At the DFT (PBEsol) level, Sr2Fe2OS2Cl2 (I4/mmm) (+2% uniaxial strain along [001]) shows a lowest optical-branch frequency at the BZ center (negative for an imaginary mode) of -54.08 cm^-1.
At the HSE06 hybrid DFT level, HfPdGeSi (Pmn2$_{1}$, orthorhombic) shows a N(E) within ~0.2 eV of E$_{F}$ of 0.298 states/eV per atom.
At the r2SCAN meta-GGA level, Zr2O (Pnnm) shows a resistivity ρ at 300 K of 34.8 μΩ cm.
At the DFT (PBEsol) level, ScPtCuZn (F$\bar{4}$3m, cubic) (remark: without LO-TO splitting) shows a highest Γ-point phonon frequency of 256 cm^-1.